First-principles data

A neutral native magnesium interstitial in ZnAg₅Mg in P4/mmm (28-atom cell, from the pure elements) was studied in N12, where its defect formation enthalpy ΔHf equals -0.89 eV.
Within HSE06, a (001)-oriented film of La₅P₄As (about 11 Å thick ({110} on the underlying cubic axes), with Ce for the outermost La) is found to have a work function φ of 3.57 eV.
Within HISS, a two-dimensional crystal of Ga₂SeS is found to have an E_vac − E_CBM of 3.43 eV.
Within HSE06, a neutral Ir-on-Ga antisite in Ir2Zn2Ga in P4/mbm (30-atom cell) is found to have a N(E) within ~0.4 eV of EF of 0.219 states/eV per atom.
Within MACE-MPA-0 (machine-learned potential), In substituting for Ag (10-fold site) in SrAg8Ga4 in P-1 (1 in 16) is found to have a substitution energy E_sub of 0.22 eV.
The (110) surface of SrSn4 in Cmcm (4.6 Å film) was studied in r2SCAN+SOC (remark: doubtful: it includes the strain energy of another functional's geometry), where its surface energy equals 0.50 J/m2.
Within BEEF-vdW, a neutral missing calcium atom in Ga₂Ni₂Ca in I4/mmm (25-atom cell, from the pure elements) (remark: doubtful: it includes the strain energy of another functional's geometry) is found to have a defect formation enthalpy ΔHf of 2.92 eV.
Within r2SCAN+SOC, a neutral missing silver atom in AgLa₄Mg₃ in P4/mmm (32-atom cell) is found to have a N(E) within ~0.4 eV of EF of 1.039 states/eV per atom.